Computed values

Pb2SnTiO6 (space group Pmm2); LAK; conduction-band effective mass 0.80 m_e
LiGaMo$_{2}$O$_{8}$ (space group P$\bar{1}$); GGA-PBEsol; conduction-band effective mass 3.65 m_e
ordered Cd$_{0.5}$Zn$_{0.5}$S (space group P$\bar{4}$m2), +2% uniaxial strain along [110], other dimensions held; GGA-PBEsol; conduction-band effective mass 0.14 m_e
MnZrO$_{3}$ (space group R$\bar{3}$), +1.6% uniaxial strain along [1-100], other dimensions held; GGA-PBEsol (remark: doubtful); conduction-band effective mass 2.39 m_e